First-principles data

Compound	Case	Theory	Remark	Distance from Mo to its nearest atom [Å]
interstitial Mo in Si-rich a-SiN:H (13 at.% H)	q = +2, average of the lowest-energy sites of the cells	r²SCAN	this method missed its lab check; the glass is a bond-switching model	1.75